r2SCAN on r2SCAN+rVV10 geometries predicts that a surface Zn atom (bonded to 3 O, and to O of the adsorbate; 0.1 Å above the adsorbate-free surface's top heavy atom) beside reacted acetic acid (split into C2H3O2 (on Zn) and H (on O)) on bare (10-10) facet of hexagonal wurtzite ZnO (θ = 0.75 nm⁻²) (remark: other products may be lower) has a net Bader charge of the zinc atom in the ground state of 1.31 e and a Q_Bader of Zn (final state, incl. core-hole charge) of 1.90 e.